Computed values

r2SCAN meta-GGA predicts that Heᵢ in hexagonal VSi₂ (P6₂22) (other low-energy He site, coordination shell 2 V + 2 Si, distance to nearest ideal Si position 1.50 Å) has a net Bader charge of helium of -0.17 e and a volume of the He atom's Bader basin of 3.6 Å3.
r2SCAN meta-GGA gives a Ga atom (with a share of the trapped electrons; neighbours O at 1.87, 1.90 and 1.93 Å; nearest metal In at 2.72 Å; 1.76 Å from the defect) at an O vacancy (charge 0; the missing O was bonded to 2 In and 2 Ga; nearest metals Ga at 1.8 Å, In at 1.9 Å, Ga at 2.4 Å, In at 2.6 Å and Ga at 3.4 Å) in low-density amorphous InGaZnO₄ (5.53 g/cm³) (remark: not checked against measurements; a learned potential made the glass; with the core hole its sign may differ) a Ga 1s binding energy shift without final-state effects, relative to the Ga average in the defect-free film of -0.27 eV and an initial-state Ga 1s core-level shift (CLS) from the same atom's binding energy in the pristine structure of -0.22 eV.
a mean-field microkinetic model on RPBE//rev-vdW-DF2 (worse than guessing on published processes) gives thermal ALD of NiSi on Ni/Si-terminated NiSi(111) using Ni(acac)2 followed by Si₃H₈ (doses: 10 Pa for 2 s then 100 Pa for 10 s, with 5 s purges, acac: acetylacetonate) (remark: this model missed its lab check; growth from the precursor alone may be false; the model has no sink for the precursor's carbon, so any that stays limits growth; saturation is unsure, as dense layers rebuild the surface; no growth of NiSi; that may be false, as this functional puts deposition too far uphill) a net number of Ni atoms deposited per unit area per cycle at 200 °C of 0.00 atoms/nm² and a net number of Si atoms deposited per unit area per cycle at 200 °C of 0.00 atoms/nm².
HSE06-D3(BJ) on r2SCAN+rVV10 geometries predicts that one O atom on a suspended h-BN monolayer with a N-centred tetravacancy (the N and its three nearest neighbours removed) (at the TS for diffusion through the layer) (remark: bonds of the sheet break open) has a theoretical zone-center energy gap in a periodic sheet of 68 atoms of 2.20 eV.
HSE06 hybrid DFT gives a Ge vacancy near the HfO₂/Ge(001) interface (upper Ge(001)/HfO₂ interface 1, 7.5 Å into the Ge, site with 4 Ge bonding partners, E_F at the VBM of Ge, against Ge) (remark: one site in one model; includes a wider rearrangement of the stack; not checked against measurements) an E_f (q = +1) of 3.34 eV.
ωB97M-V/C-PCM//B3LYP-D4 predicts that the Ge(GeH₃)₂F-H + H₂O₂ reaction (Ge–H oxidation, aqueous, Ge cluster model) (3 additional explicit water molecules, 1 M etchant, single-step oxidation, alternative to the lowest pathway found) (remark: this method missed its lab check; ωB97M-V's barriers for Ge and SiGe are far above those from measured etch rates) has a Gibbs free energy barrier at 25 °C (largest rise from the reactants or any preceding minimum) of 155.8 kJ/mol.
DD-PBE0 on HSE06 geometries gives Sc(Si)–Mg(Si) in 4H-SiC (4H polytype, charge 0, spin 3/2, on the hexagonal site of Si and the quasi-cubic site of Si, about Cs symmetry, nucleus: Mg with 4 C at 2.08 to 2.12 Å, part of the defect, 2.08 Å from the atom with the most spin) (remark: the ground state is unsure) a C_Q(²⁵Mg) of -4.19 MHz and a N↑ − N↓ in the atom's Voronoi cell of 0.128 electrons.
ωB97M-V//r2SCAN+rVV10 predicts that the reaction O-H* + Mn(iPr-amd)2 → O-Mn(iPr-amd)* + HiPr-amd (first ligand exchange; iPr-amd = N,N'-diisopropylacetamidinato) on OH-terminated α-cristobalite SiO₂(101), 4.9 single SiOH/nm² (1.63 nm² surface cell) (remark: not checked against measurements) has a binding energy before reaction (negative if bound) of -1.33 eV.
transition-state theory with Eckart tunneling on ωB97M-V//ωB97X-D3(BJ) gives the gas-phase protolysis Ti(N(CH3)2)3Cp + HI → Ti(N(CH3)2)2CpI + HN(CH3)2 (remark: this method missed its lab check on rates; in ωB97M-V at 300 °C it's limited by collisions, so only an upper bound; overstated, as the saddle lies below the reactants) a log10 of the high-pressure-limit rate constant (cm³ molecule⁻¹ s⁻¹) at 100 °C of -9.6, a log10 of the high-pressure-limit rate constant (cm³ molecule⁻¹ s⁻¹) at 200 °C of -9.6, a log10 of the high-pressure-limit rate constant (cm³ molecule⁻¹ s⁻¹) at 300 °C of -9.5 and a log10 of the high-pressure-limit rate constant (cm³ molecule⁻¹ s⁻¹) at 400 °C of -9.5.
r2SCAN molecular dynamics gives the O knock-on in HfO₂ (monoclinic P2_1/c baddeleyite structure with a < b < c and β = 99°, CN = 4 (Hf), 192-atom cell, 0 K, knock-on about 3° from the direction straight away from one bonded neighbour, 43° off aiming at a bonded neighbour, 129° to [001], line of flight 0.9 Å from the O atom 3.7 Å in front, one MD trajectory after a 35.7 eV recoil) a recoil atom kinetic energy after 312.52 fs of 0.57 eV, a recoil atom kinetic energy after 469.54 fs of 0.02 eV, a recoil atom kinetic energy after 702.04 fs of 0.05 eV and a recoil atom kinetic energy after 1054.53 fs of 0.03 eV.
r2SCAN meta-GGA gives As on Ga's site in zinc-blende GaP (F-43m) (net spin 0 μB at charge +2 and 1 μB at charge +1) (remark: the same atoms are lower as another defect; such values missed their lab check) a FWHM at 0 K of the luminescence from electron capture by a centre of charge +2 of 0.20 eV.
TASK on r2SCAN geometries predicts that rutile GeO₂ (P42/mnm) containing 1.5×10²¹ cm⁻³ substitutional Mo on Ge sites (4.17% site fraction) (periodically doped with neutral impurities, r2SCAN cell parameters from before doping, excluding SOC) (remark: not checked against measurements; other states lie between the host-like edges) has a theoretical doping-induced change in the separation of the host-like conduction and valence band edges of 0.209 eV.
binary-encounter-Bethe (BEB) theory on G0W0 levels//ωB97X-D3(BJ) predicts that gaseous ZrCl2(NMe2) (name: dichloro(dimethylamido)zirconium) (remark: not checked against measurements) has an electron-impact ionization rate constant (Maxwellian EEDF, T_e = 2 eV) of 8.8e-16 m³/s, an electron-impact ionization rate constant (Maxwellian EEDF, T_e = 3 eV) of 5.7e-15 m³/s, an electron-impact ionization rate constant (Maxwellian EEDF, T_e = 5 eV) of 3.2e-14 m³/s and an electron-impact ionization rate constant (Maxwellian EEDF, T_e = 10 eV) of 1.5e-13 m³/s.
ωB97M-V/SMD//B3LYP-D4 predicts that Si-Ge bond breaking by F⁻(aq) in SiGe modeled as a SiH₂(GeH₃)-GeH₃ cluster (1 further explicit water, etchant at 1 mol/L, associative path) (remark: this method missed its lab check; with so few waters the separated reactants lie too high, so the etchant seems too reactive) has a G_rel of the product complex (25 °C, reference: infinitely separated reactants) of -60.4 kJ/mol.
r2SCAN + T-matrix and Boltzmann transport predicts that Bᵢ in alpha-BeO (+3 charge state, 1 × 10²⁰ defects per cm³, excluding phonon scattering by free carriers) (remark: this method missed its lab check on dopants that give free carriers; the defect's scattering is probably a little low) has an average phonon-defect scattering rate at 3 THz due to force-constant changes only of 1.1 ns⁻¹, an average phonon-defect scattering rate at 4 THz due to force-constant changes only of 13 ns⁻¹, an average phonon-defect scattering rate at 6 THz due to force-constant changes only of 53 ns⁻¹, an average phonon-defect scattering rate at 8 THz due to force-constant changes only of 66 ns⁻¹, an average phonon-defect scattering rate at 12 THz due to force-constant changes only of 180 ns⁻¹ and an average phonon-defect scattering rate at 16 THz due to force-constant changes only of 240 ns⁻¹.
rev-vdW-DF2 predicts that subsurface interstitial H under the Ru(10-10) surface (the most weakly bound atom of an adsorbed layer of 14.4 H atoms/nm² (10 per cell), with the others left on the surface, most stable site up to 2.15 Å deep) has a H height above the topmost atoms of the clean surface of -1.32 angstrom, a d_min(H–Ru) of 1.83 angstrom, a nearest-neighbor H–H distance between this atom and the rest of the layer of 2.62 angstrom and a Bader effective charge of H of -0.15 e.